compound, case, functional, remark, E_vac at the face with positive polarisation charge referenced to E_vac at the face with negative polarisation charge [eV]
"slab model of the orthorhombic Pca21 ZrO2 (001) surface (free-standing, 4 cation layers)", "c as the polar axis, each termination takes up 2 H2O per cell of area 27 Å², terminations named for their as-cleaved polarity", PBEsol on r2SCAN+rVV10 geometries, "not checked against measurements; the film left that phase as it relaxed, and what it became depends on the search; sensitive to the arrangement of H", -0.02
"slab model of the orthorhombic Pca21 HfO2 (111) surface (free-standing, 5 cation layers)", "polar axis ∥ c, H2O adsorbed on both sides (2 per side per 45 Å² cell), the positive side losing 1 H⁺ per cell to the negative side", r2SCAN on r2SCAN+rVV10 geometries, not checked against measurements; sensitive to the arrangement of H, -0.33
a free-standing (001) film of 6 cation layers cut from polar orthorhombic (Pca21) Hf0.5Zr0.5O2, "polar axis c, Hf and Zr in alternate planes, at +3% biaxial strain, with 1 × (OH⁻ added on the positive face and H⁺ added on the negative face) per 28 Å² cell", PBEsol on r2SCAN+rVV10 geometries, not checked against measurements; sensitive to the arrangement of H, 0.71